First-principles data

* Ba2LaCo2TaO8 [P4/mmm], (001) surface, ending in half a plane of La over 2 O: r2SCAN meta-GGA (remark: The ionisation energy lies outside the usual range, so it may be wrong) mean in-plane tensile surface stress -0.4 N/m
* VO(S2O7)(SO4) [No. 2], (010) face, top layer O, then O and O: r²SCAN+rVV10 mean in-plane tensile surface stress -0.1 N/m
* Ba3YIr2O9 [P63/mmc], (10-10) surface, ending in 2 Ba (out of Ba2Ir2) over 2 O, 2 O, 2 Ir (out of Ba2Ir2) and 4 O: r2SCAN meta-GGA mean in-plane tensile surface stress 0.9 N/m
* perovskite LiNiH3(110) surface, top layer half a layer of H, then LiNiH: r2SCAN meta-GGA mean in-plane tensile surface stress 1.5 N/m
* trigonal antimony(III) iodide(10-14) surface, top layer half a layer of I, then SbI2: r²SCAN+rVV10 mean in-plane tensile surface stress 0.0 N/m
* ZnVSF5(010) surface [No. 2], top layer half a layer of V, then 3 F: r2SCAN meta-GGA mean in-plane tensile surface stress -0.3 N/m
* Pt5Se4(100) surface [No. 14], top layer Se, then Pt: r2SCAN meta-GGA mean in-plane tensile surface stress 1.1 N/m
* Ag2SnTe3(010) surface [No. 44], top layer AgTe, then SnTe: r²SCAN+rVV10 mean in-plane tensile surface stress 0.0 N/m
* BiNiO3 (bismuth nickel oxide) [No. 2], (112) face, top layer O, then O and 2 O: r²SCAN+U mean in-plane tensile surface stress 1.1 N/m
* YGe(103) surface [No. 141], top layer Y, then Y and 2 Ge: r2SCAN meta-GGA mean in-plane tensile surface stress 1.1 N/m
* TlMo6O17(0001) surface [No. 164], top layer half a layer of Tl, then O: r2SCAN meta-GGA mean in-plane tensile surface stress 0.1 N/m
* Sc6AsS4(001) surface [No. 63], top layer half a layer of ScAs, then Sc: r2SCAN meta-GGA mean in-plane tensile surface stress 0.3 N/m